First-principles data

Within ωB97M-V//ωB97X-D3(BJ), gaseous Ta(NMe2)3 (name: tris(dimethylamido)tantalum) is found to have a proportion of Ta 5d character in the vertically ionised molecular orbital of 64 %, a proportion of Ta 6s character in the vertically ionised molecular orbital of 32 % and an RMS radius of the vertically ionized orbital of 1.7 angstrom.
Within ωB97M-V//ωB97X-D3(BJ), gaseous TaCl3(OiPr) (name: trichloro(isopropoxo)tantalum) is found to have a proportion of Ta 5d character in the vertically ionised molecular orbital of 66 %, a proportion of Cl 3p character in the vertically ionised molecular orbital of 18 %, a proportion of Ta 6s character in the vertically ionised molecular orbital of 7 %, a hole-orbital weight outside the occupied free-atom shells (vertical ionization) of 6 % and an RMS radius of the vertically ionized orbital of 1.6 angstrom.
Within ωB97M-V//ωB97X-D3(BJ), gaseous TaF3(OH) (name: trifluoro(hydroxo)tantalum) is found to have a proportion of Ta 5d character in the vertically ionised molecular orbital of 61 %, a proportion of Ta 6s character in the vertically ionised molecular orbital of 22 %, a proportion of F 2p character in the vertically ionised molecular orbital of 9 %, a hole-orbital weight outside the occupied free-atom shells (vertical ionization) of 5 % and an RMS radius of the vertically ionized orbital of 1.4 angstrom.
Within ωB97M-V//ωB97X-D3(BJ), gaseous TaCl3(OMe) (name: trichloro(methoxo)tantalum) is found to have a proportion of Ta 5d character in the vertically ionised molecular orbital of 65 %, a proportion of Cl 3p character in the vertically ionised molecular orbital of 19 %, a proportion of Ta 6s character in the vertically ionised molecular orbital of 8 %, a hole-orbital weight outside the occupied free-atom shells (vertical ionization) of 6 % and an RMS radius of the vertically ionized orbital of 1.6 angstrom.